Simulation summary

Within DFT (r2SCAN), rock salt-type GaN:Dy (4.17% of cations) (σ = 0, single SQS configuration, Ga46Dy2N48) (remark: not checked against measurements) is found to have a unit-cell dimension a of 4.257 Å.
the intermediate in the aqueous cleavage of the Al-Sb bond of AlCl2(H2O)-SbH2 (a cluster model of AlSb) by HBr (3 further explicit waters, etchant at 1 mol/L, its parts already together, direct path with no adduct; at this point: with the bond whole and no new group other than water on the metal) was studied in ωB97M-V/SMD//B3LYP-D4, where its Wiberg bond index of the Al–Sb bond to the leaving group equals 0.27, its IAO charge on the central Al atom equals 1.15 e and its IAO charge on the leaving Sb equals 0.44 e.
Within optB88-vdW//rev-vdW-DF2, HI on Cp-precovered Mo(110) (2.3 Cp/nm²) (surface cell area 1.75 nm²) (remark: the same calculation in rev-vdW-DF2 missed its lab check on clean surfaces; an adsorbed state may be short-lived; the clean surface's cell may differ in width) is found to have an E_ads − E_ads(clean surface), positive if weaker of -0.03 eV.
The reaction Nb-O + NH3 → Nb-NH2 + H-O of one molecule with one Nb-O bond in Nb2O5 glass (single representative site, r(Nb–O) = 2.01 Å, 5 O on the target Nb, 3 Nb on the leaving O, angles to the bond 105°/124°, before the molecule is introduced) was studied in r2SCAN+rVV10 (remark: a learned potential made the glass), where its Bader atomic charge Q of the attacked niobium centre equals 2.76 e and its net Bader charge on the departing O equals -1.18 e.
Within B3LYP-D4/C-PCM, the transition state in the aqueous cleavage of the Sc-O bond of Sc(OH)2(H2O)-OSc(OH)2(H2O) (a cluster model of Sc2O3) by acid hydrolysis with H3O⁺ (3 further explicit waters, etchant at 1 mol/L, hydrolysis; at this point: Sc-O breaks) is found to have a magnitude of the unstable-mode frequency of 80 cm-1.
the reaction AlH2(CH3)* → AlH2* + CH3* on Al/Cu-terminated η2-CuAl(001) (axes b < c < a) was studied in harmonic transition-state theory on optB88-vdW//rev-vdW-DF2 (remark: the same calculation in rev-vdW-DF2 missed its lab check on barriers), where its log10 of the forward rate constant in s⁻¹ at 200 °C equals 3.4, its log10 of the forward rate constant in s⁻¹ at 300 °C equals 4.8, its log10 of the forward rate constant in s⁻¹ at 400 °C equals 5.9, its log10 kb (s⁻¹ per site, unit coverages) at 300 °C equals 5.8 and its log10 of the reactive sticking coefficient at 300 °C equals 0.0.
Within ωB97M-V//ωB97X-D3(BJ), the exchange reaction InCl3(g) + SiF4(g) → InCl2F(g) + SiClF3(g) (remark: not checked against measurements; the saddle lies below the separated products; part of the path wasn't followed, so the barrier may be higher) is found to have an enthalpy of the singlet transition state relative to the separated reactants at 298 K of 54.7 kJ/mol.
Within r2SCAN on HSE06 geometries, a vanadium dopant on a silicon site in β-Si3N4 (charge 0, spin 1/2, about Cs symmetry, nucleus: N with 3 Si at 1.73 to 1.74 Å, 4.22 Å from the atom with the most spin, mean of 2 alike) is found to have an e²Qq/h (¹⁴N) of -2.26 MHz and a spin-up minus spin-down electron count in the atom's Voronoi cell of 0.001 electrons.